Simulation summary

## wurtzite boron phosphide (space group No. 186), +1.5% biaxial strain in the (11-20) plane
HSE06 results
out-of-plane strain ε_⊥ for the (11-20) orientation: -0.270 %

## TeO3 (space group R-3c), -4.5% biaxial strain in the (11-20) plane
r2SCAN results
out-of-plane strain ε_⊥ for the (11-20) orientation: 1.609 %